First-principles data

Task: estimate the harmonic transition-state theory on r²SCAN+rVV10//rev-vdW-DF2 result for the reaction Mo((CH3)3CN)2Cl2* → Mo(CH3C(CH2)(CH3)N)((CH3)3CN)Cl2* + H* on Mo(110) precovered with 6.8 N per nm² (A = 1.75 nm²) (remark: the same calculation in rev-vdW-DF2 missed its lab check on clean surfaces' barriers; the surface itself rearranges; the layer rearranges into a higher form than its reference, and a lower one may exist; it may split as it lands).
Answer: log10 of the forward rate constant in s⁻¹ (200 °C) 1.9, log10 of the forward rate constant in s⁻¹ (300 °C) 3.8 and log10 of the forward rate constant in s⁻¹ (400 °C) 5.1

Task: estimate the harmonic transition-state theory on rev-vdW-DF2 result for the dissociation of adsorbed Ru(C2H5) into adsorbed Ru(CH3CH) and H on Ru(10-15) (remark: this method missed its lab check on barriers).
Answer: log10 of the forward rate constant in s⁻¹ (200 °C) 9.8, log10 of the forward rate constant in s⁻¹ (300 °C) 10.3, log10 of the forward rate constant in s⁻¹ (400 °C) 10.8 and log10 of the backward rate constant in s⁻¹ (300 °C, per site at unit coverages) 7.0